Q: What does r2SCAN+rVV10 give for Ti_Mo+V_Te defect complex in free-standing 2H-MoTe₂ single layer (remark: a lower bound, as the guest's own compounds aren't counted; not checked against measurements)?
A: The formation energy when neutral (Mo-rich, with Ti from hcp Ti) is 1.31 eV and the formation energy when neutral (Te-rich, with Ti from hcp Ti) is 0.98 eV.

Q: What does HSE give for substitutional V on the S site in freestanding monolayer 2H-MoS₂ (remark: a hybrid suits the metal reservoir poorly; not checked against measurements)?
A: The formation energy when neutral (from bcc V and α-S) is 2.87 eV.

Task: estimate the rev-vdW-DF2 result for substitutional V on the S site in freestanding monolayer 2H-WS₂ (remark: not checked against measurements).
Answer: formation energy when neutral (from bcc V and α-S) 4.42 eV

Q: What does rev-vdW-DF2 give for Mn on Se's site in free-standing monolayer 2H-WSe2 (remark: not checked against measurements)?
A: The formation energy when neutral (from α-Mn and solid Se) is 3.41 eV.

Q: What does r2SCAN+rVV10 give for Ti on Mo's site beside an adatom of H in free-standing monolayer 2H-MoSe2 (remark: the same atoms are lower as another defect; not checked against measurements)?
A: The formation energy when neutral (from hcp Ti, H2 gas and bcc Mo) is 0.04 eV.